Computed values

gas-phase dissociative ionization e⁻ + AlMe(acac) → AlMe + acac⁺ (rearranged) + 2 e⁻, acac: acetylacetonato by CCSD(T)//ωB97X-D3(BJ) (remark: not checked against measurements) → thermochemical threshold energy at 0 K 12.38 eV
the gas-phase dissociative electron attachment e⁻ + PtF(acac) → Pt(acac)⁻ + F, acac: acetylacetonato by ωB97M-V//ωB97X-D3(BJ) (remark: not checked against measurements) → thermochemical threshold energy at 0 K 3.33 eV
gas-phase ion-pair formation e⁻ + Si(OMe)3(dmp) → Si(OMe)3⁻ + dmp⁺ (rearranged) + e⁻, dmp: 3-dimethylaminopropyl by PBE0-D3(BJ)//ωB97X-D3(BJ) (remark: not checked against measurements) → thermochemical threshold energy at 0 K 7.58 eV
gas-phase dissociative electron attachment e⁻ + MoCpCl(CO) → MoCp(CO)⁻ + Cl by CCSD(T)//ωB97X-D3(BJ) (remark: not checked against measurements; some of this molecule's thresholds have a large triples correction; a ground state's spin is unsure) → thermochemical threshold energy at 0 K 3.67 eV